According to r²SCAN+rVV10, MoAu2 (C2/c) has an enthalpy of formation of 0.34 eV per atom. At the AM05 level, AgAuSn (I4mm) shows an enthalpy of formation of -0.09 eV per atom. According to MACE-MPA-0 (machine-learned potential), YScAl2N4 (P4mm, tetragonal) has an enthalpy of formation of -1.34 eV per atom. At the PBEsol+DMFT level, Sc2TiGaC (P4/mmm, tetragonal) shows a long-time d-shell moment in the paramagnet (maximum over sites) of 0.192 μ_B, a maximum short-time (τ = 0) d-shell moment of 1.586 μ_B and a mass enhancement factor of 1.139.